The (001) surface of tetragonal Au-Cu-Al compound AuCu3Al2 (space group I4_1/amd) (d_slab = 11.5 Å) was studied in r²SCAN, where its surface formation energy equals 1.81 J m-2.

The (010) surface of monoclinic ordered In0.8Ga0.2As0.6Sb0.4 (space group Cm) (d_slab = 6.6 Å) was studied in r²SCAN, where its mean nearest-neighbour (NN) spacing equals 2.609 Å, its slab thickness between the outermost nuclei equals 5.185 Å and its minimum interatomic distance equals 2.428 Å.

C_i[0] in tetragonal Ir-Pt compound Ir3Pt (space group I4/mmm) (32-atom host supercell) was studied in r²SCAN, where its density of electronic states g(E) within roughly 0.4 eV on either side of the Fermi level equals 1.030 states/eV per atom.

Within r²SCAN, Au_Pt in Cu3Au-type TiPt3 (1 out of 24) is found to have a length of lattice vector a of 3.927 Å, a ⟨d⟩ from the doped site to its 12 NNs of 2.802 Å and a ΔV_atom/V_atom of 0.481 %.

Within GGA-PBEsol, W_Ru[0] (site 1 of 3) in orthorhombic W-Mo-Ru compound WMo2Ru5 (space group Fmm2) (pure-element reservoirs, 32-atom supercell) is found to have an E_f of 0.87 eV.

A neutral Hg vacancy (site 2 of 2) in Cd2HgS3 (space group Cm) (36-atom cell, from the pure elements) was studied in HSE (remark: doubtful: it includes the strain energy of another functional's geometry), where its E_f equals 3.95 eV.

Cu_Al[0] (next to 2 Al, 4 Cu and 6 Ta) in monoclinic Ta-W-Cu-Al compound Ta3WCu4Al4 (space group Cm) (pure-element reservoirs, 36-atom supercell) was studied in r²SCAN+SOC (remark: doubtful: it includes the strain energy of another functional's geometry), where its E_f equals 1.10 eV.

trigonal Ti-Ir-Co compound Ti3IrCo2 (space group P-3m1) was studied in r²SCAN, where its density of electronic states g(E) within roughly 0.4 eV on either side of the Fermi level equals 0.575 states/eV per atom, its electron spin polarization in an energy window around E_F equals 59.14 %, its Hill shear modulus equals 90.74 GPa, its E_Hill equals 234.6 GPa, its elastic stiffness constant C11 equals 314.2 GPa and its elastic stiffness constant C12 equals 130.2 GPa.